Computed values

LiTaWO6 (P-421m) by DFT-r2SCAN -> G-modulus 71 GPa, elastic modulus 179 GPa
Sc3ZnN (Pm-3m) by DFT-r2SCAN -> G-modulus 92 GPa, elastic modulus 217 GPa
ScZr2N3 (P-3m1) by DFT-r2SCAN -> G-modulus 169 GPa, elastic modulus 412 GPa
Ba6Lu6RhPd24Zn8 (Pm-3m) by DFT-r2SCAN -> G-modulus 35 GPa, elastic modulus 91 GPa
CdSnAs2 (P2/m) by r2SCAN+rVV10 -> G-modulus 18 GPa, elastic modulus 44 GPa [measured: CdSnAs2 (I-42d): Young's modulus 75 GPa]
BiSnSe3 (P21/m) by r2SCAN+rVV10 -> G-modulus 12 GPa, elastic modulus 33 GPa
CsCuTiSeS2 (Pnma) by r2SCAN+rVV10 -> G-modulus 22 GPa, elastic modulus 54 GPa
Ca2Pt2O7 (Fd-3m) by DFT-r2SCAN -> G-modulus 73 GPa, elastic modulus 190 GPa
Hf19Os25Ga11 (I4) by DFT-r2SCAN -> G-modulus 130 GPa, elastic modulus 328 GPa
K2BeF4 (Pnma) by DFT-PBEsol -> G-modulus 13 GPa, elastic modulus 34 GPa
Bi2O3 (C2/m) by r2SCAN+D4 -> G-modulus 26 GPa, elastic modulus 69 GPa [measured: Bi2O3 (β (tetragonal)): Young's modulus 90 GPa (490 nm film on fused quartz, (021) oriented, nanoindentation)]
Ba8SnO6 (Amm2) by DFT-r2SCAN -> G-modulus 20 GPa, elastic modulus 53 GPa